Relaxed structures from a DFT study of one Ta atom on free-standing pristine monolayer 1H-MoS2, at 6% biaxial tension

They can include metastable forms and reference structures, such as a clean host or a free molecule. Learned potentials proposed many of the starting structures, and made any amorphous part.

A slab (Mo27S54Ta, net moment 3 μB), relaxed in r2SCAN+rVV10:
82
Lattice="15.1323 8.7367 0 -15.1323 8.7367 0 0 0 17" pbc="T T F"
S -1.682 1.312 6.872
S 6.686 3.861 6.947
S 11.473 6.624 6.872
S -8.378 6.779 6.944
S -5.046 6.829 6.944
S -1.682 6.84 6.947
S 1.681 6.829 6.944
S 5.013 6.779 6.944
S -6.755 9.69 6.944
S 3.391 9.69 6.944
S 5.082 12.597 6.947
S 0.293 15.362 6.873
S 1.687 0.975 6.992
S -6.718 3.885 6.954
S 3.353 3.886 6.954
S -3.392 3.978 6.959
S 0.027 3.978 6.959
S -11.674 6.772 6.959
S 8.309 6.772 6.959
S -10.091 9.698 6.953
S -3.37 9.714 6.954
S 0.006 9.714 6.954
S 6.727 9.698 6.954
S 10.081 9.711 6.992
S -5.114 12.548 6.959
S 1.749 12.548 6.959
S -1.682 12.612 6.992
Mo 13.449 7.766 7.381
Mo 3.368 1.945 8.46
Mo -3.393 2.073 8.474
Mo 0.029 2.072 8.473
Mo -8.385 4.844 8.453
Mo 5.021 4.844 8.453
Mo 8.341 4.816 8.456
Mo -5.06 4.911 8.455
Mo -1.682 4.929 8.456
Mo 1.695 4.911 8.455
Mo -13.324 7.726 8.473
Mo 9.959 7.726 8.473
Mo -10.032 7.75 8.455
Mo -6.727 7.766 8.451
Mo -3.367 7.791 8.453
Mo 0.002 7.791 8.453
Mo 3.362 7.766 8.451
Mo 6.667 7.75 8.455
Mo -5.087 10.636 8.455
Mo 1.723 10.637 8.455
Mo -8.428 10.663 8.453
Mo -1.683 10.671 8.46
Mo 5.063 10.664 8.453
Mo 8.4 10.682 8.46
Mo -3.462 13.499 8.473
Mo 0.097 13.499 8.473
Mo 3.427 13.553 8.456
Ta 13.449 7.766 9.657
S 1.696 0.98 9.944
S 10.072 9.716 9.944
S -1.683 12.602 9.944
S -6.72 3.891 9.958
S 3.355 3.891 9.958
S 6.683 3.859 9.96
S -3.395 3.997 9.959
S 0.03 3.996 9.959
S -11.657 6.766 9.959
S -8.375 6.779 9.96
S -5.048 6.832 9.96
S -1.682 6.843 9.96
S 1.683 6.832 9.96
S 5.01 6.779 9.96
S 8.292 6.766 9.959
S -10.085 9.698 9.958
S -6.757 9.687 9.96
S -3.374 9.709 9.958
S 0.009 9.709 9.958
S 3.392 9.687 9.96
S 6.721 9.698 9.958
S -5.128 12.536 9.959
S 1.763 12.536 9.959
S 5.084 12.596 9.96
S -1.682 1.366 10.128
S 11.426 6.597 10.128
S 0.34 15.335 10.127

A slab (Mo27S54Ta, net moment 3 μB), relaxed in r2SCAN+rVV10:
82
Lattice="15.1323 8.7367 0 -15.1323 8.7367 0 0 0 17" pbc="T T F"
S -6.72 3.879 6.574
S -3.367 3.892 6.604
S 3.364 3.892 6.604
S 6.718 3.879 6.574
S -0.001 3.963 6.6
S -11.7 6.755 6.6
S -8.382 6.784 6.574
S -5.04 6.798 6.565
S -1.686 6.823 6.574
S 1.684 6.823 6.574
S 5.037 6.798 6.565
S 8.38 6.784 6.574
S 11.698 6.755 6.6
S -10.08 9.705 6.604
S -6.726 9.701 6.565
S -3.369 9.711 6.565
S -0.001 9.715 6.574
S 3.367 9.711 6.565
S 6.724 9.701 6.565
S 10.078 9.705 6.604
S -5.068 12.603 6.574
S -1.689 12.613 6.604
S 1.687 12.613 6.604
S 5.066 12.603 6.574
S -1.673 0.965 6.757
S 1.67 0.964 6.757
S -0.001 15.544 6.758
Mo -3.439 1.985 8.139
Mo 3.437 1.984 8.139
Mo -8.387 4.842 8.075
Mo 8.385 4.842 8.075
Mo -5.054 4.873 8.08
Mo -1.687 4.918 8.099
Mo 1.685 4.918 8.099
Mo 5.052 4.873 8.08
Mo -10.031 7.738 8.099
Mo 10.029 7.738 8.099
Mo -6.71 7.763 8.069
Mo -3.369 7.782 8.069
Mo -0.001 7.789 8.075
Mo 3.367 7.782 8.069
Mo 6.708 7.762 8.069
Mo -8.386 10.676 8.08
Mo -5.056 10.666 8.069
Mo -1.695 10.661 8.08
Mo 1.693 10.661 8.08
Mo 5.054 10.666 8.069
Mo 8.384 10.676 8.08
Mo -0.001 13.504 8.139
Mo -3.417 13.555 8.099
Mo 3.415 13.555 8.099
Mo -0.001 2.134 8.157
Mo -13.283 7.668 8.159
Mo 13.282 7.669 8.157
S -6.727 3.883 9.579
S 6.725 3.883 9.579
S -3.398 3.951 9.597
S -0.001 4.033 9.634
S 3.396 3.95 9.597
S -11.639 6.719 9.635
S 11.637 6.72 9.634
S -8.356 6.777 9.584
S -5.042 6.81 9.574
S -1.692 6.849 9.583
S 1.69 6.849 9.583
S 5.04 6.81 9.574
S 8.354 6.777 9.584
S -10.013 9.703 9.597
S -6.715 9.697 9.574
S -3.378 9.703 9.574
S -0.001 9.707 9.579
S 3.376 9.703 9.574
S 6.713 9.697 9.574
S 10.011 9.703 9.597
S -5.087 12.584 9.583
S -1.724 12.556 9.597
S 1.722 12.556 9.597
S 5.085 12.584 9.584
S -1.862 1.073 9.763
S -13.273 9.808 9.761
S 0 15.327 9.761
Ta -0.002 0.001 10.435

A slab (Mo27S54Ta, net moment 3 μB), relaxed in r2SCAN+rVV10:
82
Lattice="15.1323 8.7367 0 -15.1323 8.7367 0 0 0 17" pbc="T T F"
S -2.067 1.195 6.609
S -3.479 4.031 6.746
S -0.063 4.082 6.71
S 11.566 6.747 6.71
S 9.903 9.734 6.746
S -6.751 3.897 6.784
S 4.956 6.706 6.846
S 8.269 6.741 6.777
S -8.302 6.788 6.847
S -5.021 6.896 6.793
S -1.704 6.941 6.778
S 6.65 9.636 6.792
S 3.33 9.659 6.844
S -6.701 9.759 6.845
S -3.331 9.827 6.847
S 5.102 12.531 6.847
S 6.668 3.854 6.874
S -11.539 6.661 6.937
S 1.649 6.78 6.856
S -0.005 9.77 6.874
S -5.048 12.653 6.856
S 3.305 3.725 6.971
S -10.095 9.672 6.988
S 1.708 12.641 6.987
S -1.576 12.746 6.971
S -13.592 9.591 7.437
S 0.026 15.711 7.434
Mo -0.497 2.186 8.143
Mo 12.987 8.077 8.146
Mo -3.592 2.076 8.241
Mo -1.776 5.005 8.247
Mo 9.91 7.77 8.246
Mo -8.341 4.815 8.33
Mo -5.087 4.941 8.278
Mo 8.356 4.858 8.337
Mo 3.324 7.725 8.349
Mo 6.646 7.708 8.313
Mo -6.645 7.808 8.331
Mo -0.03 7.806 8.337
Mo -3.353 7.862 8.314
Mo 5.048 10.586 8.33
Mo 8.311 10.671 8.277
Mo 1.602 4.846 8.36
Mo 4.983 4.806 8.394
Mo -9.885 7.68 8.43
Mo 1.713 10.635 8.391
Mo -8.355 10.671 8.391
Mo -5.03 10.731 8.35
Mo -1.671 10.753 8.395
Mo 3.538 13.456 8.43
Mo -3.398 13.66 8.361
Mo -11.667 10.601 8.624
Mo 0.118 13.537 8.623
Mo -12.896 7.446 8.725
Ta 0.111 17.401 9.426
S -1.965 1.136 9.833
S -6.7 3.867 9.802
S -3.452 4.002 9.757
S -0.184 3.96 9.759
S 1.624 6.786 9.844
S 8.323 6.793 9.814
S -4.998 6.853 9.816
S -1.722 6.868 9.815
S 11.609 6.915 9.759
S 6.699 9.637 9.815
S 9.941 9.724 9.756
S -5.068 12.673 9.845
S 3.307 3.884 9.946
S 6.718 3.889 9.872
S -8.196 6.742 9.867
S 4.994 6.76 9.856
S 3.377 9.631 9.863
S -6.654 9.732 9.863
S -0.009 9.71 9.873
S -3.359 9.767 9.857
S 5.195 12.462 9.867
S -1.712 12.666 9.946
S -9.874 9.652 9.962
S 1.836 12.46 9.963
S -11.253 6.497 10.067
S -12.891 9.322 10.391
S 0.615 15.237 10.39

A slab (Mo27S54Ta, net moment 3 μB), relaxed in r2SCAN+rVV10:
82
Lattice="15.1323 8.7367 0 -15.1323 8.7367 0 0 0 17" pbc="T T F"
S -1.759 1.501 6.558
S -3.432 4.165 6.733
S -3.589 15.385 6.73
S -6.731 3.909 6.798
S 0.015 4.007 6.828
S -5.06 6.929 6.827
S -1.676 6.907 6.831
S 6.718 9.633 6.83
S 10.039 9.688 6.787
S 3.338 3.776 6.948
S 5.024 6.702 6.891
S 8.308 6.712 6.86
S -8.371 6.81 6.862
S 1.695 6.78 6.876
S 3.406 9.627 6.855
S 0.018 9.71 6.885
S -6.761 9.758 6.905
S -3.358 9.777 6.893
S -8.452 12.578 6.931
S -5.076 12.597 6.927
S 5.099 12.557 6.856
S 3.451 15.437 6.927
S -10.148 9.701 6.963
S -1.603 12.639 6.985
S 1.749 12.559 6.954
S -13.479 9.564 7.063
S -0.099 15.592 7.467
Mo 12.739 8.397 7.804
Mo -3.466 2.243 8.175
Mo -0.12 2.11 8.341
Mo -8.359 4.835 8.335
Mo -5.077 4.981 8.294
Mo -1.714 4.984 8.31
Mo 9.984 7.692 8.305
Mo 5.09 10.607 8.348
Mo 8.393 10.676 8.283
Mo 5.01 4.797 8.433
Mo 8.359 4.831 8.422
Mo 1.667 4.859 8.387
Mo -10.011 7.714 8.412
Mo 3.38 7.712 8.377
Mo 6.703 7.706 8.375
Mo -6.716 7.811 8.37
Mo -3.364 7.833 8.357
Mo 0.01 7.779 8.368
Mo 1.762 10.573 8.382
Mo -8.437 10.667 8.444
Mo -5.061 10.687 8.412
Mo -1.653 10.673 8.419
Mo -3.372 13.541 8.408
Mo 3.494 13.492 8.413
Mo -11.832 10.61 8.494
Mo 0.167 13.406 8.59
Mo 1.952 16.295 8.613
Ta -0.634 16.733 9.533
S 10.083 9.755 9.718
S -3.209 15.616 9.737
S -1.898 1.33 9.765
S -6.689 3.88 9.801
S -3.434 4.058 9.784
S 6.772 9.676 9.835
S 3.304 3.843 9.932
S -0.07 3.99 9.854
S -8.317 6.758 9.873
S 1.68 6.79 9.88
S 5.032 6.753 9.899
S 8.376 6.782 9.896
S -5.044 6.859 9.85
S -1.693 6.854 9.855
S 3.438 9.621 9.875
S -10.104 9.659 9.94
S -6.734 9.71 9.915
S -3.36 9.718 9.898
S 0.04 9.67 9.892
S 1.891 12.379 9.943
S 5.171 12.525 9.868
S -8.439 12.597 9.941
S -5.063 12.623 9.909
S 1.349 0.82 10.011
S -11.473 6.644 9.989
S -1.684 12.563 9.958
S 0.65 14.982 10.442

A slab (Mo27S54Ta, net moment 3 μB), relaxed in r2SCAN+rVV10:
82
Lattice="15.1323 8.7367 0 -15.1323 8.7367 0 0 0 17" pbc="T T F"
S -3.335 4.14 6.935
S 0.002 4.113 6.94
S 8.142 6.609 6.928
S 0.355 15.408 6.947
S 3.665 15.351 6.926
S -1.705 1.225 6.977
S 3.302 3.825 7.004
S -8.285 6.731 6.99
S 4.964 6.731 6.994
S 11.459 6.711 6.988
S -5.012 6.863 6.994
S -1.662 6.949 6.986
S 1.682 6.862 6.991
S -10.123 9.633 7.005
S 6.786 9.643 7
S 10.223 9.622 7.048
S -6.753 9.687 6.993
S 3.428 9.678 6.991
S -3.357 9.777 7
S 0.032 9.776 7
S -8.522 12.511 6.988
S 1.822 12.545 6.996
S 5.186 12.518 6.99
S -5.137 12.565 7.004
S 8.487 12.562 7.001
S -1.666 12.685 7.018
S -13.556 9.613 7.051
Mo -0.016 2.315 8.5
Mo -3.321 2.361 8.501
Mo 4.966 4.781 8.5
Mo -5.007 4.931 8.501
Mo 1.668 4.936 8.5
Mo -1.665 5.046 8.5
Mo 9.68 7.477 8.501
Mo -9.95 7.663 8.5
Mo 6.636 7.677 8.501
Mo -6.685 7.768 8.5
Mo 3.356 7.763 8.5
Mo -3.343 7.857 8.5
Mo 0.018 7.856 8.5
Mo 12.003 8.527 8.502
Mo -11.819 10.609 8.5
Mo -8.461 10.606 8.5
Mo 5.129 10.607 8.501
Mo 8.462 10.62 8.501
Mo -5.09 10.662 8.5
Mo -1.662 10.741 8.5
Mo 1.772 10.653 8.5
Mo -6.888 13.481 8.501
Mo -3.465 13.532 8.501
Mo 0.163 13.5 8.5
Mo 3.551 13.481 8.5
Mo 6.836 13.524 8.501
Mo 2.132 16.233 8.5
Ta -0.293 17.148 8.501
S -13.555 9.613 9.949
S -1.704 1.226 10.025
S 3.302 3.825 9.995
S -8.285 6.732 10.011
S 4.963 6.73 10.006
S 11.458 6.711 10.014
S -5.012 6.864 10.007
S -1.662 6.949 10.014
S 1.682 6.862 10.009
S -10.123 9.633 9.995
S 6.785 9.643 10.002
S 10.223 9.622 9.955
S -6.754 9.687 10.007
S 3.428 9.678 10.009
S -3.357 9.777 10
S 0.032 9.776 10.001
S -8.523 12.51 10.012
S 1.822 12.545 10.005
S 5.186 12.518 10.011
S -5.138 12.565 9.997
S 8.487 12.563 10.001
S -1.666 12.684 9.983
S -3.335 4.141 10.066
S 0.002 4.113 10.06
S 8.141 6.608 10.074
S 0.355 15.407 10.054
S 3.665 15.351 10.074

A slab (Mo27S54Ta, net moment 3 μB), relaxed in r2SCAN+rVV10:
82
Lattice="15.1323 8.7367 0 -15.1323 8.7367 0 0 0 17" pbc="T T F"
S 1.68 1.367 6.871
S -11.429 6.597 6.872
S -0.342 15.335 6.873
S -6.685 3.859 7.039
S -3.358 3.891 7.041
S 6.718 3.891 7.042
S -0.033 3.996 7.04
S 3.393 3.996 7.04
S -8.295 6.766 7.04
S -5.012 6.779 7.039
S -1.686 6.832 7.039
S 1.68 6.843 7.038
S 5.046 6.832 7.039
S 8.373 6.779 7.04
S 11.655 6.766 7.041
S -6.723 9.698 7.042
S -3.395 9.687 7.039
S -0.012 9.709 7.041
S 3.372 9.709 7.041
S 6.755 9.686 7.039
S 10.083 9.697 7.042
S -1.764 12.536 7.041
S 5.125 12.536 7.04
S -5.087 12.596 7.04
S -1.697 0.979 7.056
S -10.075 9.716 7.056
S 1.68 12.602 7.056
Ta -13.451 7.768 7.344
Mo -3.37 1.945 8.539
Mo -0.03 2.073 8.526
Mo 3.39 2.073 8.526
Mo -8.343 4.816 8.543
Mo -5.023 4.844 8.546
Mo 8.383 4.844 8.547
Mo -1.698 4.911 8.544
Mo 1.68 4.929 8.543
Mo 5.058 4.911 8.545
Mo -9.961 7.725 8.526
Mo 10.03 7.75 8.545
Mo 13.322 7.726 8.527
Mo -6.67 7.75 8.544
Mo -3.364 7.766 8.548
Mo -0.004 7.79 8.546
Mo 3.364 7.79 8.546
Mo 6.725 7.766 8.548
Mo -1.725 10.636 8.545
Mo 5.085 10.636 8.544
Mo -8.402 10.682 8.539
Mo -5.065 10.663 8.546
Mo 1.68 10.671 8.539
Mo 8.426 10.663 8.546
Mo -0.099 13.499 8.527
Mo 3.46 13.499 8.526
Mo -3.429 13.553 8.544
Mo -13.451 7.768 9.62
S -1.689 0.975 10.008
S -3.355 3.886 10.045
S 6.715 3.885 10.046
S -0.029 3.979 10.04
S 3.389 3.979 10.04
S -8.311 6.771 10.04
S 11.672 6.771 10.041
S -10.084 9.711 10.007
S -6.729 9.698 10.046
S -0.008 9.714 10.045
S 3.368 9.714 10.045
S 10.089 9.698 10.046
S -1.751 12.547 10.041
S 5.112 12.547 10.04
S 1.681 12.612 10.008
S 1.68 1.314 10.129
S -6.688 3.861 10.052
S -11.475 6.624 10.128
S -5.015 6.779 10.054
S -1.684 6.829 10.054
S 1.68 6.84 10.052
S 5.044 6.829 10.055
S 8.376 6.779 10.055
S -3.393 9.689 10.055
S 6.753 9.69 10.055
S -5.084 12.597 10.053
S -0.295 15.362 10.127

A slab (Mo27S54Ta, net moment 3 μB), relaxed in r2SCAN+rVV10:
82
Lattice="15.1323 8.7367 0 -15.1323 8.7367 0 0 0 17" pbc="T T F"
S 1.833 1.621 6.733
S -0.488 15.075 6.734
S -1.471 0.848 6.937
S -6.731 3.886 7.045
S -3.337 3.88 7.022
S 0.01 4.066 7.038
S 10.103 9.686 7.022
S -3.517 15.43 7.039
S 6.735 3.903 7.102
S 3.457 4.062 7.094
S -8.427 6.804 7.094
S -5.044 6.777 7.061
S -1.686 6.826 7.079
S 8.377 6.783 7.079
S 1.703 6.866 7.087
S 5.066 6.854 7.093
Ta -14.224 8.213 7.079
S -10.053 9.734 7.097
S -6.73 9.687 7.088
S -3.403 9.658 7.093
S -0.014 9.689 7.102
S 3.377 9.72 7.088
S 6.74 9.715 7.061
S -1.79 12.448 7.094
S -5.096 12.564 7.087
S 1.675 12.574 7.097
S 5.026 12.631 7.094
S -12.064 6.965 7.403
Mo 0.091 2.118 8.447
Mo -1.79 16.334 8.447
Mo -3.308 1.909 8.463
Mo -5.031 4.829 8.536
Mo 8.435 10.678 8.536
Mo 3.465 2.111 8.556
Mo -8.402 4.85 8.571
Mo -1.681 4.885 8.556
Mo 5.089 4.943 8.612
Mo 1.712 4.956 8.585
Mo -6.714 7.736 8.579
Mo -3.384 7.738 8.585
Mo 10.06 7.749 8.556
Mo -10.036 7.809 8.627
Mo 0.001 7.775 8.598
Mo 3.383 7.808 8.6
Mo 6.739 7.797 8.585
Mo -5.071 10.638 8.601
Mo -1.737 10.593 8.612
Mo -8.388 10.688 8.594
Mo 1.682 10.656 8.594
Mo 5.075 10.681 8.579
Mo -0.096 13.416 8.556
Mo -3.436 13.511 8.585
Mo 3.351 13.523 8.627
Mo -6.733 13.584 8.598
Mo -13.425 7.752 9.298
S -1.605 0.926 9.89
S -3.342 3.813 10.01
S -6.7 3.868 10.045
S 10.158 9.724 10.01
S 1.729 1.236 10.074
S 6.744 3.898 10.105
S 0.011 3.956 10.055
S 3.41 3.999 10.095
S -5.044 6.736 10.071
S -8.363 6.785 10.092
S -1.694 6.787 10.084
S 1.696 6.849 10.105
S 8.407 6.809 10.084
S 5.074 6.866 10.112
S -3.409 9.645 10.113
S -6.732 9.671 10.094
S -0.004 9.683 10.106
S 3.39 9.73 10.094
S 6.776 9.735 10.071
S -10.064 9.771 10.091
S -1.759 12.52 10.095
S -5.085 12.579 10.105
S 1.638 12.566 10.092
S 5.075 12.586 10.092
S -0.205 15.358 10.074
S -3.421 15.484 10.055
S -11.526 6.653 10.267

A slab (Mo27S54Ta, net moment 3 μB), relaxed in r2SCAN+rVV10:
82
Lattice="15.1323 8.7367 0 -15.1323 8.7367 0 0 0 17" pbc="T T F"
S -4.013 15.001 6.588
S 10.421 9.581 6.941
S 8.117 6.646 6.977
S 6.76 9.673 7.046
S -5.243 12.369 7.012
S -1.633 12.582 7.036
S -6.66 3.849 7.055
S -3.284 4.003 7.123
S -11.721 6.779 7.111
S -8.383 6.755 7.09
S -5.027 6.792 7.099
S 4.987 6.766 7.108
S -1.643 6.858 7.118
S 1.713 6.863 7.123
S -6.786 9.615 7.102
S -3.372 9.675 7.087
S 0.031 9.722 7.082
S 3.402 9.709 7.07
S -8.512 12.522 7.108
S 1.741 12.619 7.081
S 5.095 12.601 7.055
S -1.457 1.329 7.226
S 3.358 3.883 7.174
S 0.098 4.051 7.182
S -10.109 9.673 7.153
S 1.734 1.01 7.256
S -0.118 15.663 7.269
Mo 12.321 8.106 7.369
Mo 9.824 7.559 8.339
Mo -3.526 13.357 8.381
Mo 8.474 10.623 8.501
Mo 5.097 10.668 8.549
Mo -3.233 2.121 8.622
Mo 5.026 4.839 8.642
Mo -5.017 4.863 8.595
Mo -10.043 7.708 8.622
Mo -6.726 7.713 8.606
Mo 6.68 7.727 8.571
Mo -3.349 7.78 8.605
Mo 0.031 7.832 8.618
Mo 3.383 7.809 8.61
Mo -8.428 10.608 8.633
Mo -5.112 10.572 8.588
Mo -1.672 10.672 8.562
Mo 1.736 10.681 8.575
Mo -6.833 13.491 8.556
Mo 0.069 13.531 8.601
Mo 6.778 13.54 8.56
Mo 3.437 13.561 8.579
Mo -1.627 4.983 8.656
Mo 1.743 4.982 8.674
Mo -13.31 7.718 8.699
Mo -11.726 10.684 8.7
Mo 0.156 2.222 8.783
Ta 14.057 8.307 9.196
S -3.22 15.606 9.406
S 10.132 9.572 9.901
S 8.357 6.705 10.044
S 6.803 9.709 10.032
S -5.104 12.544 10.028
S 8.448 12.523 10.047
S -1.752 12.633 9.999
S -3.358 4.017 10.141
S -8.364 6.707 10.102
S -5.034 6.786 10.103
S 5.042 6.811 10.117
S -1.66 6.904 10.139
S 1.724 6.923 10.147
S -6.746 9.628 10.126
S -3.357 9.712 10.084
S 3.426 9.747 10.085
S 0.024 9.772 10.087
S -8.434 12.562 10.12
S 1.758 12.576 10.077
S 5.115 12.577 10.066
S 3.485 15.453 10.142
S 3.394 3.921 10.179
S 0.098 4.154 10.223
S -10.053 9.642 10.157
S -13.365 9.707 10.21
S 0.239 15.362 10.306
S -1.58 1.516 10.412

A slab (Mo27S54Ta, net moment 3 μB), relaxed in r2SCAN+rVV10:
82
Lattice="15.1323 8.7367 0 -15.1323 8.7367 0 0 0 17" pbc="T T F"
S -1.752 1.134 6.43
S 1.74 1.135 6.43
S -11.556 6.679 6.379
S 11.545 6.68 6.38
S -8.292 6.771 6.429
S 8.281 6.772 6.429
S -6.707 3.891 6.461
S -3.387 3.922 6.471
S 3.375 3.922 6.47
S 6.696 3.891 6.461
S -0.006 3.971 6.454
S -5.009 6.809 6.464
S -1.68 6.831 6.477
S 1.668 6.831 6.477
S 4.998 6.81 6.463
S -10.052 9.736 6.457
S -6.713 9.716 6.465
S -3.36 9.726 6.494
S -0.006 9.74 6.521
S 3.348 9.726 6.494
S 6.702 9.716 6.465
S 10.041 9.736 6.457
S -5.082 12.596 6.493
S 5.071 12.595 6.493
S -1.637 12.667 6.635
S 1.625 12.667 6.635
S -0.005 15.628 7.086
Mo -12.996 7.939 7.814
Mo 12.987 7.938 7.816
Mo -9.939 7.743 7.916
Mo 9.928 7.743 7.916
Mo -3.409 1.998 7.976
Mo 3.397 1.998 7.975
Mo -0.007 2.076 7.96
Mo -8.356 4.854 7.967
Mo -5.04 4.879 7.975
Mo -1.693 4.896 7.973
Mo 1.681 4.895 7.972
Mo 5.028 4.879 7.974
Mo 8.344 4.854 7.966
Mo -6.681 7.768 7.96
Mo -3.359 7.778 7.982
Mo -0.006 7.782 7.994
Mo 3.347 7.778 7.982
Mo 6.67 7.768 7.96
Mo -8.396 10.692 7.962
Mo -5.067 10.67 7.986
Mo -1.712 10.664 8.034
Mo 1.7 10.663 8.034
Mo 5.055 10.669 7.986
Mo 8.384 10.692 7.963
Mo -3.456 13.572 8.014
Mo 3.445 13.572 8.014
Mo -0.006 13.491 8.323
Ta -0.005 16.551 9.348
S -11.589 6.83 9.435
S 11.578 6.831 9.435
S -10.047 9.701 9.437
S 10.035 9.701 9.437
S -1.649 1 9.507
S 1.637 1 9.505
S -6.709 3.887 9.474
S -3.379 3.918 9.476
S 3.368 3.918 9.476
S 6.697 3.887 9.473
S -0.006 3.956 9.471
S -8.325 6.792 9.462
S -5.029 6.808 9.48
S -1.688 6.812 9.488
S 1.677 6.812 9.487
S 5.017 6.808 9.479
S 8.313 6.792 9.462
S -6.734 9.705 9.473
S -3.4 9.688 9.504
S -0.006 9.691 9.521
S 3.388 9.687 9.504
S 6.723 9.704 9.473
S -5.129 12.608 9.49
S 5.117 12.608 9.49
S -1.833 12.518 9.588
S 1.822 12.518 9.588
S -0.006 14.712 10.621
